DFT results

| Compound | Symmetry | Case | Method | γ_surf [J m-2] |
|---|---|---|---|---|
| tetragonal CuO(101) slab | P4_2/mmc | 7.6 Å thick layer | MACE-MPA-0 (machine-learned potential) | 0.53 |